When N₂P₂Th₃ in R-3m is calculated with AFQMC on the volume (with the RPA's size correction), the bulk modulus by AFQMC is 126 GPa, the volume by AFQMC is 21.80 Å³ per atom and the correction by AFQMC to the volume is -1.2 %. When AgCl₅Li₂Na₂ in Immm is calculated with AFQMC on the volume (with the RPA's size correction), the bulk modulus by AFQMC is 35 GPa, the volume by AFQMC is 19.53 Å³ per atom and the correction by AFQMC to the volume is -1.6 %.